formula  symmetry  system  functional  remark  result
Pt₂Ni₃Co₃  Pmmm  1/1 SL  r²SCAN  -  calculated band gap 0.0 eV
SnSiC  I-4m2  -  LAK  -  calculated band gap 0.0 eV
GaAlNb₂Zr₂  P4mm  1/1 SL  r²SCAN  -  calculated density 6.721 g/cm³; nearest-neighbor distance averaged over all atoms 2.791 angstrom; lattice constant a 3.869 angstrom; cell parameter along the c axis 7.676 angstrom; average distance between Ga and its 9 nearest neighbours 2.822 angstrom; average distance between Al and its 9 nearest neighbours 2.829 angstrom
Cu₃NiPt₂Pd₂  P4/mmm  2/2 SL  LDA  -  average volume per atom 13 Å³/atom
HfZr2Rh3  Immm  -  GGA-PBEsol  -  formation energy -0.9 eV atom⁻¹
Y₄O  C2/c  -  GGA-PBEsol  -  formation energy -1.2 eV atom⁻¹
MoVB₃  Amm2  1/1 SL  r²SCAN  -  electronic density of states near the Fermi level (within about 0.4 eV) 0.371 states/eV per atom
Ir₅WTi₃Ta₃  Cmm2  1/1 SL  r²SCAN+SOC  -  calculated band gap 0.0 eV
Al₂Ag₄SrBa  Amm2  1/1 SL  WC  doubtful: it includes the strain energy of another functional's geometry  formation energy -0.2 eV atom⁻¹
Ga₂CoIr₂FeMn₂  P4̄m2  -  r²SCAN  doubtful: the cell's symmetry or starting geometry may have kept it from a lower structure  electronic density of states near the Fermi level (within about 0.4 eV) 0.564 states/eV per atom; spin polarisation of the electronic states near the Fermi level -6.94 %
Al₂PtIr  Fm3̄m  1/1 SL  LDA+SOC  -  electronic density of states near the Fermi level (within about 0.4 eV) 0.530 states/eV per atom
Al₁₀IrCu  Pmmm  1/1 SL  r²SCAN  -  formation energy -0.2 eV atom⁻¹